Simulation summary

compound & system & theory & remark & Ti 2p3/2 binding energy shift relative to the substrate peak [eV] \\
\hline
pristine (001) facet of C54-type TiSi₂ & surface Ti atom (bonded to H and 8 Si, and to C and Zn of the adsorbate; 0.1 Å above the adsorbate-free surface's top heavy atom; one of 2 alike) beside intact adsorbed ZnMe2, at a coverage of 0.64/nm² & PBEsol ΔSCF on r2SCAN+rVV10 geometries & its lab check passed, but had no case like this; the thin slab distorts; the surface is metastable, as it has a lower form & 0.68 \\